Simulation summary

Formula & Symmetry & Case & Functional & Result \\
\hline
indium gallium zinc oxide & P2/m & osmium substitutional on gallium, Ga and Zn ordered in rows, charge +3, spin 1, about Cs symmetry, nucleus: Ga with 4 O at 1.83 to 1.93 Å, 3.28 Å from the atom with the most spin & HSE06 & C$_Q$(⁶⁹Ga) 18.3 MHz; nuclear quadrupole coupling asymmetry η 0.26; N↑ − N↓ in the atom's Voronoi cell 0.005 electrons; site-projected net spin of s character (PAW sphere) 0.002 electrons; local p-channel spin population (PAW-sphere projection) 0.003 electrons; d-orbital spin population in the atom's PAW sphere 0.001 electrons \\
α-gallium mononitride & - & nitrogen–aluminum complex (N$_{\mathrm{i}}$–Al$_{\mathrm{Ga}}$), charge +1, spin 1, about Cs symmetry, nucleus: Ga with 4 N at 1.92 to 1.95 Å, 4.56 Å from the atom with the most spin, mean of 2 alike & PBEsol on HSE06 geometries & C$_Q$(⁶⁹Ga) -6.92 MHz; N↑ − N↓ in the atom's Voronoi cell 0.005 electrons \\
β-gallia & C2/m & chromium substitutional on gallium, charge +1, spin 1, on the Ga site with 6 O at a mean 2.00 Å, about Cs symmetry, nucleus: Ga with 6 O at 1.93 to 2.10 Å, 3.06 Å from the atom with the most spin, mean of 2 alike & r2SCAN on HSE06 geometries & C$_Q$(⁶⁹Ga) 15.7 MHz; N↑ − N↓ in the atom's Voronoi cell 0.007 electrons \\